DFT results

FSG dielectric (SiOF) with [F] = 7 at.% (Si36F8O68), one Ar atom, TS structure at one cell's bottleneck, ring: 8 Si and 8 O, center to nearest atom of undisturbed glass: 1.76 Å, shortest contact: Ar–F 2.62 Å / r2SCAN+rVV10 (remark: the glass is a bond-switching model) / argon partial charge from Bader analysis 0.00 e / maximum displacement d_max of any glass atom 1.15 Å / deformation energy of the glass 0.64 eV